Simulation summary

| compound | system | method | remark | result |
|---|---|---|---|---|
| *MoNF5 + *H → *MoNF4 + *HF over Mo/N-terminated β-phase Mo2N(001) | - | RPBE//rev-vdW-DF2 | this method puts whole depositions too far uphill | reaction energy with each species adsorbed separately -0.47 eV |
| amorphous Ga-Zn oxide (Ga:Zn = 2:1) | H atom (neighbours Ga at 1.55 Å (which has 4 O), Ga at 1.94 Å (3 O); nearest O at 2.44 and 2.46 Å) at an O vacancy holding one H (charge -1; as H on metal; the missing O was bonded to 3 Ga; nearest metals Ga at 1.7 Å, Ga at 1.8 Å, Ga at 2.2 Å, Zn at 2.9 Å and Ga at 3.1 Å) | r²SCAN | such values missed their lab check, which had only other elements; a learned potential made the glass; metals trap two of the electrons | C_Q(²H) 0.087 MHz; η (EFG) 0.06 |
| O dangling bond (backed by one Si) with added H near the interface of amorphous SiO2 on monolayer MoS2 | 1.1 Å into the amorphous SiO2 from interface 1 | r2SCAN+rVV10 | one site in one model; a lower structure may be missing; the same calculation in HSE06 missed its lab check | Eb (>0 bound, free H atom reference) with EF at the VBM of ML MoS2 5.11 eV; binding energy relative to a free H atom, positive if bound, Fermi level at the gap center of 1L MoS2 4.25 eV; energy to remove the bound H as a free atom, with EF at the CBM of monolayer MoS2 3.38 eV |
| dissociation of adsorbed HCHO into adsorbed HCO and H on the Ru(0001) surface precovered with 1.9 MeCp ligands per nm² | 1.59 nm² cell | RPBE//rev-vdW-DF2 | any barrier to entering the layer is left out | transition-state level on the energy profile, with the gas-phase reactant as zero -0.47 eV |